Simulation summary

- amorphous HfO2 with 6.7×10¹⁴ OH/cm², reaction HfCl4 → HfCl3* + Cl* at a full inhibitor layer of isopropanol (bound by iPrOH + OH* → C3H7O* + H2O; 5.0 per nm²), 1.19 nm² cell, gas at 10 Pa: transition-state theory on rev-vdW-DF2//r²SCAN+rVV10 (remark: not checked against measurements; from a constrained structure, not a true saddle; includes a rearrangement of the surface; one patch of a glass that a learned potential made; other bonds change too; the product can fall back, so it assumes a further step that takes 1 s; with estimated vibrations) log10 of the site-normalised net rate (s⁻¹) at 150 °C, parallel reactions not considered -14.1, log10 of the site-normalised net rate (s⁻¹) at 250 °C, parallel reactions not considered -11.7, log10 of the site-normalised net rate (s⁻¹) at 350 °C, parallel reactions not considered -10.2